Computed values

formula	symmetry	case	functional	remark	result
InAsSe	Pnma, orthorhombic	free holes	HSE06 + spin-orbit coupling	-	peak thermoelectric power factor per relaxation time at 300 K 13 ×10¹⁰ W/(m K² s); peak thermoelectric power factor per relaxation time at 600 K 28 ×10¹⁰ W/(m K² s); peak thermoelectric power factor per relaxation time at 900 K 39 ×10¹⁰ W/(m K² s)
BaAsS3	P2_1/c, monoclinic	at 600 kelvin	r2SCAN+rVV10	-	ω at 50% κ_ph accumulation 26 1/cm; ω at 90% κ_ph accumulation 60 1/cm
Fe2O(PO4)	C2/c, monoclinic	at 300 kelvin	r2SCAN+U	-	lattice thermal conductivity κ_L of an individual 100 nm crystallite along the a axis 4.2 W m-1 K-1; b-axis lattice thermal conductivity of a single 100 nm grain 3.9 W m-1 K-1; c-axis κ_ph within one 100 nm crystallite 3.2 W m-1 K-1
FeZrCl6	C2/c, monoclinic	-	r2SCAN+U+rVV10	-	NN Zr–Cl separation 2.46 Å; NN Fe–Cl separation 2.47 Å
LiNbO3-type ZnSnO3	R3c	holes	PBEsol on HSE06 bands + spin-orbit coupling	At their thermal speed the carriers would travel less than 0.5 nm between collisions, so transport in bands, which the calculation assumes, doesn't hold	conductivity effective mass along a at 300 K 3.4 m0; conductivity effective mass m*_σ along c (T = 300 K) 6.1 m0
L10 MnGa	-	-	DFT (r2SCAN)	-	vibrational Helmholtz free energy at 50 K 31 meV/atom; vibrational Helmholtz free energy at 100 K 28 meV/atom; vibrational Helmholtz free energy at 200 K 11 meV/atom; vibrational Helmholtz free energy at 298 K -17 meV/atom; vibrational Helmholtz free energy at 600 K -146 meV/atom; vibrational Helmholtz free energy at 1000 K -377 meV/atom
La3CdAlS7	P6_3, hexagonal	-	DFT (r2SCAN)	-	refractive index for light polarized perpendicular to the c axis 2.519; n_c 2.522
Ba2TiGe2O8 (barium titanium germanate)	P4bm, tetragonal	-	DFT (r2SCAN)	-	ΔH_f -2.70 eV per atom
InAlSe2	C2/c, monoclinic	free holes	HSE06 + spin-orbit coupling	-	thermoelectric power at 300 K and a carrier density of 1e+18 cm⁻³ 442 uV/K; thermoelectric power at 300 K and a carrier density of 1e+19 cm⁻³ 249 uV/K; thermoelectric power at 300 K and a carrier density of 1e+20 cm⁻³ 92 uV/K; thermoelectric power at 300 K and a carrier density of 1e+21 cm⁻³ 29 uV/K
Ba5(BO3)3Br	C222_1, orthorhombic	-	DFT (r2SCAN)	signs depend on the cell's orientation	d14 1.7 pC/N; d25 21.9 pC/N; d36 -7.9 pC/N
UO2F2 (uranyl fluoride)	R-3m, rhombohedral	-	r2SCAN and r2SCAN+rVV10	-	electronic dielectric constant 2.76; lattice contribution to the static dielectric constant 3.97; RI 1.66; birefringence Δn 0.059; reflectance in the transparent region below the gap 0.062; electronic dipole polarizability 6.76 Å³ per formula unit
Cu2HgSiTe3S	Cm, monoclinic	-	r2SCAN+rVV10	-	upper limit of the phonon spectrum 467 1/cm; highest long-wavelength LO phonon frequency ω_LO 467 1/cm; mean phonon frequency 154 1/cm; T_D derived from the average phonon frequency 296 K; maximum phonon gap width Δω_max 96 1/cm; zero-point energy 28.7 meV/atom